Calculated properties

rev-vdW-DF2//r2SCAN+rVV10 predicts that the removal of one surface atom as GeCl4(g) on initially bare Si0.5Ge0.5(100), with buckled dimers (p(2×2)), after adsorbing 3.3 HCl per nm² (1.23 nm² cell) (remark: not checked against measurements; an upper bound; one random arrangement of the alloy) has a lowest removal energy found among the sites, with any ligands supplied by the surface of 7.50 eV.

DFT (PBEsol) predicts that tin-doped o-Hf0.5Zr0.5O2 (Pbcn), dopant content 6.25% of cation sites (stress-free, one quasi-random Hf15Zr15Sn2O64 cell) (remark: not checked against measurements) has a shortest lattice parameter of the pseudocubic cell of 4.940 Å, an intermediate axis length of the pseudocubic unit cell of 5.198 Å and a longest cell edge in the pseudocubic setting of 5.693 Å.

RPBE//rev-vdW-DF2 gives NH3* on TiSi2(131) (C54 phase, Si/Ti termination, cell with a < b < c) (remark: the same calculation in rev-vdW-DF2 missed its lab check) an Ead (negative = bound) of -1.03 eV.

rev-vdW-DF2 with HSE06 band edges predicts that a Cr substitutional in Si (with the pure elements as reservoirs) (remark: not checked against measurements) has a defect formation enthalpy with the Fermi energy at midgap of 2.50 eV and a most stable charge state with the Fermi level at midgap of 0.00 e.

LAK on r2SCAN geometries gives an O atom (bonded to 2 In and 2 Ga; 3.98 Å from the defect) at interstitial H (charge +1; as a hydroxyl; nearest metals Ga at 2.3 Å, In at 2.5 Å, In at 2.8 Å, In at 3.1 Å and Zn at 3.2 Å) in amorphous InGaZnO4 generated with a cooling rate of 3 K/ps (remark: such values missed their lab check; a learned potential made the glass) a ¹⁷O quadrupolar coupling constant C_Q of -2.03 MHz.

DFT-LDA predicts that Dy-doped wurtzite GaN with Dy on 33.3% of cation sites (stress-free, one quasi-random Ga32Dy16N48 cell) (remark: not checked against measurements) has a clamped static relative permittivity perpendicular to the c axis of 11.68 and a low-frequency dielectric constant for E ∥ c, clamped cell of 14.72.

rev-vdW-DF2 gives HCOOH* + O* -> HCOO* + OH* on Mo (111) (remark: this method missed its lab check) an E_act vs. separately adsorbed reactants of 0.01 eV.

r2SCAN meta-GGA predicts that an In atom (bonded to 5 O; 2.63 Å from the defect) at interstitial H (charge -1; as a hydroxyl; nearest metals Ga at 2.4 Å, Ga at 2.4 Å, In at 2.5 Å, In at 2.6 Å and Ga at 3.0 Å) in amorphous indium gallium oxide with an atomic In:Ga ratio of 1:5 (remark: not checked against measurements; a learned potential made the glass; metals trap two of the electrons, and in HSE06 such forms are almost never as stable as charge +1; without the cell's charged background, about 0.2 eV higher per unit of positive charge; with the core hole its sign may differ) has an initial-state contribution to the In 1s binding energy shift from the average over In atoms in the defect-free film of 0.19 eV and an In 1s BE shift (initial state only, same atom, defective minus pristine) of -0.15 eV.